According to r²SCAN, Al6As4SbP (C222) has an average nearest-neighbor distance around P (CN = 4) of 2.395 angstrom.

At the PBEsol level, Ga6P5N (Cm, #8) shows an average nearest-neighbor distance around P (CN = 4) of 2.299 angstrom and an average nearest-neighbor distance around N (CN = 4) of 1.992 angstrom.

According to PBE, In5AlN4P2 (Cm, #8) has an average nearest-neighbor distance around P (CN = 4) of 2.483 angstrom.

At the LDA level, Pd2AsP3 (P1, #1) shows an average nearest-neighbor distance around P (CN = 4) of 2.284 angstrom.

At the PBE level, In5GaP2As4 (Pm, #6) shows an average nearest-neighbor distance around P (CN = 4) of 2.574 angstrom.